First-principles data

## TiCl4 adsorbed on Ge(100)-(2×1), with one SH and one H on each dimer, and every SH on the same side of the row, coverage 0.78 per nm², intact
rev-vdW-DF2//r2SCAN+rVV10 results
remark: not checked against measurements
energy of adsorption, negative when adsorption is favorable: -0.38 eV

## SiH3(NMe2) adsorbed on Si0.5Ge0.5(100)-(2×1), with one Cl on each dimer atom, molecular adsorbate, areal density 0.82 nm⁻²
rev-vdW-DF2//r2SCAN+rVV10 results
remark: not checked against measurements; one random arrangement of the alloy
energy of adsorption, negative when adsorption is favorable: -0.32 eV

## SiH3(NiPr2) on Si(111) terminated by one H atom per surface Si atom, molecular adsorbate, areal density 0.87 nm⁻²
RPBE-D3//r2SCAN+rVV10 results
remark: not checked against measurements
energy of adsorption, negative when adsorption is favorable: -0.39 eV

## CO adsorbed on Al/Ni-terminated NiAl(110) precovered with 5.3 Al(CH3) per nm², 0.94 nm² cell
r2SCAN+rVV10//rev-vdW-DF2 results
remark: the same calculation in rev-vdW-DF2 missed its lab check on clean surfaces
Ead (negative = bound): -1.46 eV
adsorption energy difference from the bare surface (positive if weaker): 0.01 eV

## GaEt3 adsorbed on hydroxylated wurtzite ZnO(10-10), with 3.0 terminal OH, 3.0 bridging OH and 3.0 H2O per nm², molecular adsorbate, areal density 0.75 nm⁻²
rev-vdW-DF2//r2SCAN+rVV10 results
remark: not checked against measurements
energy of adsorption, negative when adsorption is favorable: -0.90 eV

## adsorbed HBr on rutile TiO2(110) after fluorination to 5.2 terminal plus 5.2 bridging F per nm², molecular adsorbate, areal density 0.87 nm⁻²
HSE06-D3//r2SCAN+rVV10 results
remark: not checked against measurements; depends on the slab's thickness; the surface is metastable, as it has a lower form
energy of adsorption, negative when adsorption is favorable: -0.28 eV

## O2 adsorbate on chlorinated P2_1/c HfO2(-111), 2.3 terminal and 6.9 bridging Cl nm⁻², molecular adsorbate, areal density 0.76 nm⁻²
HSE06-D3//r2SCAN+rVV10 results
remark: not checked against measurements
energy of adsorption, negative when adsorption is favorable: -0.11 eV

## hexafluorobutadiene adsorbed on α-cristobalite SiO2(101) with 2.4 OSiMe3 and 2.4 OH per nm², molecular adsorbate, areal density 0.61 nm⁻²
ωB97M-V//r2SCAN+rVV10 results
remark: not checked against measurements; one of several forms of this termination; at best metastable, as a reacted form is lower in r2SCAN+rVV10
energy of adsorption, negative when adsorption is favorable: -0.53 eV

## atomic fluorine adsorbed on molybdenum (111)
rev-vdW-DF2 results
remark: this method missed its lab check
Ead (negative = bound): -5.37 eV
formation energy ΔEf with respect to gaseous HF and H2: -1.48 eV

## Ru(EtCp)2 adsorbed on Ru(10-15) precovered with 1.2 (EtCp) per nm², surface cell area 1.69 nm²
rev-vdW-DF2 results
remark: this method missed its lab check on clean surfaces; an adsorbed state may be short-lived
Ead (negative = bound): -2.22 eV
adsorption energy difference from the bare surface (positive if weaker): 0.86 eV

## HfCp(NMe2)3 adsorbed on bare C54-TiSi2(001), molecular adsorbate, areal density 0.64 nm⁻²
r2SCAN+rVV10 results
remark: not checked against measurements; partly dissociated, with a bond stretched by over 18%; the thin slab distorts; the surface is metastable, as it has a lower form
energy of adsorption, negative when adsorption is favorable: -1.81 eV

## Rh(acac)(cod) adsorbed on Rh(111) precovered with 2.5 CH3 per nm², 1.57 nm² cell, acac: acetylacetonate, cod: 1,5-cyclooctadiene
optB88-vdW//rev-vdW-DF2 results
remark: the same calculation in rev-vdW-DF2 missed its lab check on clean surfaces; the layer rearranges into a higher form than its reference, and a lower one may exist; the search may have missed a lower arrangement of the layer
Ead (negative = bound): -3.12 eV
adsorption energy difference from the bare surface (positive if weaker): -0.38 eV

## HCHO on clean TiN(100), molecular adsorbate, areal density 0.86 nm⁻²
r2SCAN+rVV10 results
remark: this method missed its lab check
energy of adsorption, negative when adsorption is favorable: -1.67 eV

## HNEtMe adsorbed on β-Si3N4(0001) with 6.0 NH2 and 6.0 NH per nm², molecular adsorbate, areal density 0.67 nm⁻²
rev-vdW-DF2//r2SCAN+rVV10 results
remark: not checked against measurements
energy of adsorption, negative when adsorption is favorable: -0.40 eV

## GaEt3 adsorbed on bare α-Al2O3(0001), molecular adsorbate, areal density 0.73 nm⁻²
rev-vdW-DF2//r2SCAN+rVV10 results
remark: not checked against measurements; at best metastable, as a reacted form is lower in r2SCAN+rVV10
energy of adsorption, negative when adsorption is favorable: -1.85 eV

## SiMe3Cl adsorbed on bare bixbyite In2O3(111), coverage 0.56 per nm², intact
HSE06-D3//r2SCAN+rVV10 results
remark: not checked against measurements; at best metastable, as a reacted form is lower in r2SCAN+rVV10
energy of adsorption, negative when adsorption is favorable: -1.06 eV

## surface-bound CH3NCCH2 on aluminum-terminated RuAl(100)
rev-vdW-DF2 results
remark: this method missed its lab check
Ead (negative = bound): -2.49 eV
formation energy relative to CH4(g), NH3(g) and H2(g): 2.62 eV

## B2H6 adsorbed on hydroxylated rutile SnO2(110), with 4.7 terminal OH and 4.7 bridging OH per nm², coverage 0.78 per nm², intact
r2SCAN+rVV10 results
remark: not checked against measurements; depends on the slab's thickness
energy of adsorption, negative when adsorption is favorable: -0.30 eV

## CH3 adsorbed on Al-terminated θ-CuAl2(001)
rev-vdW-DF2 results
remark: this method missed its lab check
Ead (negative = bound): -2.27 eV
formation energy ΔEf with respect to gaseous CH4 and H2: 0.19 eV

## C2H6(ads) on RhAl(110) with Al/Rh termination
r2SCAN+rVV10//rev-vdW-DF2 results
remark: the same calculation in rev-vdW-DF2 missed its lab check
Ead (negative = bound): -0.31 eV
formation energy ΔEf with respect to gaseous CH4 and H2: 0.50 eV

## SiH3(NMe2) adsorbed on hydroxylated monoclinic ZrO2(-111), with 4.5 bridging OH per nm², molecular adsorbate, areal density 0.75 nm⁻²
ωB97M-V//r2SCAN+rVV10 results
remark: not checked against measurements; a bond of the surface opens
energy of adsorption, negative when adsorption is favorable: -1.93 eV

## ZnEt2 adsorbed on bare AlN(10-10), coverage 0.59 per nm², intact
HSE06-D3//r2SCAN+rVV10 results
remark: not checked against measurements; at best metastable, as a reacted form is lower in r2SCAN+rVV10
energy of adsorption, negative when adsorption is favorable: -2.56 eV

## surface-bound Al(C2H5)Br2 on aluminum-terminated Al3Ti(110)
RPBE//rev-vdW-DF2 results
remark: the same calculation in rev-vdW-DF2 missed its lab check; some starts fell apart, so it may be short-lived
Ead (negative = bound): -0.92 eV
formation energy relative to Al(s), HBr(g), CH4(g) and H2(g): -1.42 eV

## aniline adsorbed on bare amorphous InGaZnO4, molecular adsorbate, areal density 0.86 nm⁻²
ωB97M-V//r2SCAN+rVV10 results
remark: not checked against measurements; one small patch, and a learned potential made the glass
energy of adsorption, negative when adsorption is favorable: -2.09 eV

## thiophene adsorbed on bare monoclinic WO3(001), molecular adsorbate, areal density 0.92 nm⁻²
RPBE-D3//r2SCAN+rVV10 results
remark: not checked against measurements
energy of adsorption, negative when adsorption is favorable: -0.65 eV

## PH3 adsorbed on GaN(0001) with NH2 on 3/4 of the top Ga atoms and NH3 on the remaining 1/4, molecular adsorbate, areal density 0.95 nm⁻²
r2SCAN+rVV10 results
remark: not checked against measurements; the slab has an unscreened polarization field
energy of adsorption, negative when adsorption is favorable: -0.23 eV

## CO adsorbed on the clean NiSi(010) surface, indexed in the Pnma setting with b shortest, molecular adsorbate, areal density 0.89 nm⁻²
r2SCAN+rVV10 results
remark: not checked against measurements; the thin slab distorts; the surface is metastable, as it has a lower form
energy of adsorption, negative when adsorption is favorable: -1.46 eV

## InMe3 adsorbed on hydroxylated hexagonal La2O3(0001), with 10.0 OH per nm², molecular adsorbate, areal density 0.83 nm⁻²
RPBE-D3//r2SCAN+rVV10 results
remark: not checked against measurements; one of several forms of this termination; the surface is metastable, as it has a lower form; a bond of the surface opens
energy of adsorption, negative when adsorption is favorable: -1.41 eV

## HI adsorbed on Al/Ir-terminated IrAl(110)
optB88-vdW//rev-vdW-DF2 results
remark: the same calculation in rev-vdW-DF2 missed its lab check
Ead (negative = bound): -0.59 eV

## CH3 adsorbed on Si-terminated IrSi(011) (axes b < a < c) precovered with 3.2 (Cp) per nm², 1.57 nm² cell
r2SCAN+rVV10//rev-vdW-DF2 results
remark: the same calculation in rev-vdW-DF2 missed its lab check on clean surfaces
Ead (negative = bound): -2.01 eV

## CH2CO/Ir(111) adsorption system
RPBE//rev-vdW-DF2 results
remark: the same calculation in rev-vdW-DF2 missed its lab check
Ead (negative = bound): -0.87 eV
formation energy relative to CH4(g), H2O(g) and H2(g): 3.08 eV

## WOF4 adsorbed on the clean Cu(111) surface, molecular adsorbate, areal density 1.14 nm⁻²
vdW-DF2 results
remark: the same calculation in r2SCAN+rVV10 missed its lab check
energy of adsorption, negative when adsorption is favorable: -0.40 eV